First-principles data

Within DFT (r2SCAN), an In atom (bonded to 4 O and 1 H; to 5 O without the defect; 2.09 Å from the defect) at an O vacancy holding one H (charge +1; as H on metal; the missing O was bonded to 3 In and 1 Zn; nearest metals In at 2.0 Å, In at 2.3 Å, Zn at 2.6 Å, In at 2.7 Å and In at 3.6 Å) in a-In-Zn-O (cation ratio In:Zn = 1:3) (remark: not checked against measurements; a learned potential made the glass; without the cell's charged background, about 0.2 eV higher per unit of positive charge; with the core hole its sign may differ) is found to have an initial-state In 1s binding-energy shift (relative to its element's mean in the defect-free film) of 0.70 eV and an initial-state In 1s binding-energy shift (relative to the same atom without the defect) of 0.63 eV.

Within DFT (r2SCAN), an In atom (neighbours O at 2.07, 2.14, 2.19 and 2.24 Å; H at 1.89 Å; nearest metal Zn at 2.99 Å; 1.89 Å from the defect) at an O vacancy holding two H (charge +2; as one H on metal and a hydroxyl; the missing O was bonded to 4 In; nearest metals In at 2.2 Å, In at 2.2 Å, In at 2.5 Å, Zn at 3.0 Å and In at 3.1 Å) in amorphous In-Ga-Zn-O (In:Ga:Zn = 2:1:3) (remark: not checked against measurements; a learned potential made the glass; includes a lasting rearrangement of the glass; without the cell's charged background, about 0.2 eV higher per unit of positive charge; with the core hole its sign may differ) is found to have an initial-state In 1s binding-energy shift (relative to its element's mean in the defect-free film) of 0.39 eV and an initial-state In 1s binding-energy shift (relative to the same atom without the defect) of 0.34 eV.

An In atom (neighbours O at 2.00, 2.04, 2.06 and 2.18 Å; nearest metal In at 3.30 Å; 2.56 Å from the defect) at interstitial H (charge +1; as a hydroxyl; nearest metals Zn at 2.4 Å, Zn at 2.4 Å, In at 2.6 Å, Ga at 2.7 Å and In at 2.9 Å) in amorphous In-Ga-Zn-O (In:Ga:Zn = 5:1:6) was studied in DFT (r2SCAN) (remark: not checked against measurements; a learned potential made the glass; without the cell's charged background, about 0.2 eV higher per unit of positive charge; with the core hole its sign may differ), where its initial-state In 1s binding-energy shift (relative to its element's mean in the defect-free film) equals 0.46 eV and its initial-state In 1s binding-energy shift (relative to the same atom without the defect) equals 0.55 eV.

Within DFT (r2SCAN), an In atom (bonded to 6 O; 3.22 Å from the defect) at an O vacancy (charge +2; the missing O was bonded to 2 In and 1 Ga; nearest metals Ga at 1.9 Å, In at 2.5 Å, In at 2.8 Å, In at 3.2 Å and In at 3.6 Å) in a-In-Ga-O (cation ratio In:Ga = 2:1) (remark: not checked against measurements; a learned potential made the glass; includes a lasting rearrangement of the glass; without the cell's charged background, about 0.2 eV higher per unit of positive charge; with the core hole its sign may differ) is found to have an initial-state In 1s binding-energy shift (relative to its element's mean in the defect-free film) of -0.40 eV and an initial-state In 1s binding-energy shift (relative to the same atom without the defect) of -0.15 eV.

An In atom (bonded to 5 O; 3.37 Å from the defect) at an O vacancy holding one H (charge +1; as H on metal; the missing O was bonded to 2 In and 1 Zn; nearest metals Zn at 1.9 Å, In at 2.2 Å, In at 2.5 Å, Zn at 3.2 Å and In at 3.2 Å) in a-In-Zn-O (cation ratio In:Zn = 5:1) was studied in DFT (r2SCAN) (remark: not checked against measurements; a learned potential made the glass; without the cell's charged background, about 0.2 eV higher per unit of positive charge; with the core hole its sign may differ), where its initial-state In 1s binding-energy shift (relative to its element's mean in the defect-free film) equals 0.38 eV and its initial-state In 1s binding-energy shift (relative to the same atom without the defect) equals 0.08 eV.

Within DFT (r2SCAN), an In atom (bonded to 6 O; 3.18 Å from the defect) at an O vacancy with one H 2.6 Å away (charge -1; as H on metal; the missing O was bonded to 1 In, 1 Ga and 2 Zn; the metals nearest to the vacant site are Ga at 1.6 Å, In at 1.7 Å, Zn at 2.2 Å, Zn at 2.3 Å and Zn at 3.6 Å) in amorphous In-Ga-Zn-O (In:Ga:Zn = 2:1:1) (remark: not checked against measurements; a learned potential made the glass; metals trap two of the electrons, and in HSE06 such forms are almost never as stable as charge +1; without the cell's charged background, about 0.2 eV higher per unit of positive charge; with the core hole its sign may differ) is found to have an initial-state In 1s binding-energy shift (relative to its element's mean in the defect-free film) of 0.30 eV and an initial-state In 1s binding-energy shift (relative to the same atom without the defect) of 0.09 eV.

An In atom (bonded to 6 O; 3.74 Å from the defect) at interstitial H (charge +1; as a hydroxyl; nearest metals Ga at 2.4 Å, Zn at 2.4 Å, Zn at 2.6 Å, In at 2.6 Å and In at 2.7 Å) in amorphous In-Ga-Zn-O (In:Ga:Zn = 3:2:1) was studied in DFT (r2SCAN) (remark: not checked against measurements; a learned potential made the glass; without the cell's charged background, about 0.2 eV higher per unit of positive charge; with the core hole its sign may differ), where its initial-state In 1s binding-energy shift (relative to its element's mean in the defect-free film) equals -0.22 eV and its initial-state In 1s binding-energy shift (relative to the same atom without the defect) equals 0.08 eV.

Within DFT (r2SCAN), an In atom (bonded to 5 O; 2.98 Å from the defect) at interstitial H (charge -1; as a hydroxyl; nearest metals In at 2.6 Å, In at 2.7 Å, In at 2.7 Å, In at 3.0 Å and In at 3.1 Å) in amorphous In-Ga-Zn-O (In:Ga:Zn = 4:1:1) (remark: not checked against measurements; a learned potential made the glass; it may ionize in a larger cell; metals trap two of the electrons, and in HSE06 such forms are almost never as stable as charge +1; without the cell's charged background, about 0.2 eV higher per unit of positive charge; with the core hole its sign may differ) is found to have an initial-state In 1s binding-energy shift (relative to its element's mean in the defect-free film) of -0.22 eV and an initial-state In 1s binding-energy shift (relative to the same atom without the defect) of 0.08 eV.

An In atom (bonded to 5 O; 3.45 Å from the defect) at an O vacancy (charge +2; the missing O was bonded to 1 In and 3 Zn; nearest metals Zn at 2.2 Å, In at 2.3 Å, Zn at 2.3 Å, Zn at 2.5 Å and Zn at 3.3 Å) in a-In-Zn-O (cation ratio In:Zn = 1:5) was studied in DFT (r2SCAN) (remark: not checked against measurements; a learned potential made the glass; without the cell's charged background, about 0.2 eV higher per unit of positive charge; with the core hole its sign may differ), where its initial-state In 1s binding-energy shift (relative to its element's mean in the defect-free film) equals -0.06 eV and its initial-state In 1s binding-energy shift (relative to the same atom without the defect) equals -0.16 eV.

Within DFT (r2SCAN), an In atom (bonded to 6 O; 3.40 Å from the defect) at an O vacancy holding one H (charge +1; as H on metal; the missing O was bonded to 2 In and 2 Ga; nearest metals Ga at 1.9 Å, In at 2.3 Å, Ga at 2.4 Å, In at 2.5 Å and Ga at 3.4 Å) in a-In-Ga-O (cation ratio In:Ga = 3:1) (remark: not checked against measurements; a learned potential made the glass; the structure isn't a minimum in HSE06; includes a lasting rearrangement of the glass; without the cell's charged background, about 0.2 eV higher per unit of positive charge; with the core hole its sign may differ) is found to have an initial-state In 1s binding-energy shift (relative to its element's mean in the defect-free film) of -0.31 eV and an initial-state In 1s binding-energy shift (relative to the same atom without the defect) of 0.07 eV.

An In atom (bonded to 5 O; to 6 O without the defect; 2.68 Å from the defect) at an O vacancy (charge +2; the missing O was bonded to 4 In; nearest metals In at 1.7 Å, In at 2.5 Å, In at 2.7 Å, In at 2.7 Å and Zn at 3.5 Å) in a-In-Zn-O (cation ratio In:Zn = 1:1) was studied in DFT (r2SCAN) (remark: not checked against measurements; a learned potential made the glass; the structure isn't a minimum in HSE06; without the cell's charged background, about 0.2 eV higher per unit of positive charge; with the core hole its sign may differ), where its initial-state In 1s binding-energy shift (relative to its element's mean in the defect-free film) equals 0.46 eV and its initial-state In 1s binding-energy shift (relative to the same atom without the defect) equals 0.37 eV.

An In atom (bonded to 5 O; 3.15 Å from the defect) at interstitial H (charge -1; as a hydroxyl; nearest metals Ga at 2.4 Å, In at 2.6 Å, Ga at 2.6 Å, Ga at 2.9 Å and In at 3.2 Å) in amorphous In-Ga oxide (In:Ga = 1:5) was studied in DFT (r2SCAN) (remark: not checked against measurements; a learned potential made the glass; metals trap two of the electrons, and in HSE06 such forms are almost never as stable as charge +1; includes a lasting rearrangement of the glass; without the cell's charged background, about 0.2 eV higher per unit of positive charge; with the core hole its sign may differ), where its initial-state In 1s binding-energy shift (relative to its element's mean in the defect-free film) equals -0.07 eV and its initial-state In 1s binding-energy shift (relative to the same atom without the defect) equals 0.21 eV.